Within MACE-MPA-0 (machine-learned potential), a P(Sb)^{0} center in Al6P2As3Sb (P3m1) (relative to the pure elements, supercell of 48 atoms) is found to have a formation energy E_f of -1.10 eV. LiMgPtSb (F-43m) was studied in vdW-DF3-opt1, where its density of states within about 0.4 eV of the Fermi energy equals 0.157 states/eV per atom. A Sc(Bi)^{0} center (site 2 of 2) in NaScBi2O6 (R3) (relative to the pure elements, supercell of 30 atoms) was studied in r²SCAN, where its formation energy E_f equals -6.13 eV. Within SevenNet-0 (machine-learned potential), ZrPtGe(11-20) surface (P63mc) (slab thickness = 6.4 Å) is found to have a surface energy of 1.18 J m-2. Within GGA-PBEsol, an Ir(Al)^{0} center (4-fold site) in IrAl6Si2 (P31m) (relative to the pure elements, supercell of 27 atoms) is found to have a formation energy E_f of -0.49 eV. Within r²SCAN, the (11-20) surface of BaCaZn2Sn2 (P-3m1) (4.7 Å film) (remark: doubtful: it includes the strain energy of another functional's geometry) is found to have a surface energy of 0.72 J m-2. Within HISS, MgSc2Zn(110) surface (P4/mmm) (slab thickness = 9.4 Å) is found to have a WF of 3.71 eV. Within N12, Sc2Se3(001) surface (Fddd) (slab thickness = 5.7 Å) is found to have a conduction band minimum below the vacuum level of 3.76 eV. Be3HgMgZnTe6 (Cm) was studied in HSE, where its calculated bandgap energy equals 1.63 eV. Within DD-RSH-CAM, RbNaTa2O6 (P4/mmm) is found to have a calculated largest Eg near the Fermi energy of 4.246 eV and a calculated occupied-unoccupied gap of 4.246 eV. Nb4RuRhAl6 (P-3m1) was studied in SCAN (remark: doubtful: the average over energy may be far from the value at the Fermi level itself, and can even change the other way), where its density of states within about 0.4 eV of the Fermi energy equals 0.553 states/eV per atom. Within GGA-PBEsol, V3Mo3Sb2(10-10) surface (R32) (slab thickness = 8.1 Å) is found to have a WF of 4.16 eV. A freestanding sheet of FePb2C6N6 (P-3) (layer number N = 1) was studied in HISS, where its calculated minimum direct band gap equals 5.322 eV. Within PET-OMat-S (machine-learned potential), a Co(Ge) center (site 1 of 2) in Ge3Te4 (R-3m) (1 of 12 replaced) (remark: doubtful: it includes the strain energy of another functional's geometry) is found to have a substitution energy of -0.68 eV. Within r²SCAN, V5W2Cr(100) surface (I4/mmm) (slab thickness = 6.3 Å) is found to have a surface energy of 3.05 J m-2. Within HSE, Mg2ZnS2Se(100) surface (Cmc21) (slab thickness = 11.9 Å) is found to have a surface energy of 0.57 J m-2. Within GGA-PBEsol, C3Sn3Si2 (Cm) is found to have a harmonic mean of the directional hole effective masses of 0.276 m0. In4AsSb3 (I-42m) was studied in B3PW91, where its calculated largest Eg near the Fermi energy equals 0.729 eV and its calculated occupied-unoccupied gap equals 0.729 eV. Within r²SCAN, a Be(Mg) center in CaIrO3-type MgSiO3 (1 of 6 replaced) is found to have an a of 2.667 Å, a b of 9.103 Å, a lattice parameter c of 6.726 Å, a mean distance between the dopant and its 8 nearest neighbours of 2.140 Å and a lattice volume change on a per-atom basis of 0.712 %. Within HISS, La3FeAu (C2/m) is found to have a density of states within about 0.2 eV of the Fermi energy of 0.651 states/eV per atom, a spin polarization around the Fermi energy of -3.06 % and a largest local magnetic moment (spin contribution) of 2.854 μ_B. PbO2(100) surface (C2/m) (slab thickness = 7.8 Å) was studied in TM (remark: doubtful: it includes the strain energy of another functional's geometry), where its surface energy equals 0.78 J m-2. Within GGA-PBEsol, Li3SmBi2 (P-3m1) is found to have a total magnetic moment per atom of 0.91 μ_B/atom. Within revM11, a Re(Si) center in eulytine (Bi4Si3O12) (1 of 6 replaced) is found to have a calculated occupied-unoccupied gap of 7.524 eV, a total spin moment ms of the cell of 1 μ_B and a largest local magnetic moment (spin contribution) of 0.893 μ_B. Within HISS, a V(Au)^{0} center (site 3 of 3) in AuSn3 (C2) (cell size N_atoms = 32) is found to have a density of states within about 0.4 eV of the Fermi energy of 0.370 states/eV per atom.